YOBr (yttrium oxide bromide) [C2/m, No. 12] by r2SCAN+D4 -> holes' least distance to the next band, among the states near their edge 0.02 eV, hole mass in the lightest direction 0.63 mₑ, holes' distance to the next band at their edge 0.14 eV, mean hole mass within the layers 1.25 mₑ